Q: What does DFT-PBEsol give for orthorhombic VNbSe4 [Cmmm, no. 65]?
A: The net magnetic moment μ is 0.06 Bohr magnetons per atom.

Task: estimate the DFT-PBE result for tetragonal Li2MnCoP2 [P-4m2, no. 115] ((001) plane strained biaxially by +1%) (remark: without LO-TO splitting).
Answer: ω_max(Γ) 406 1/cm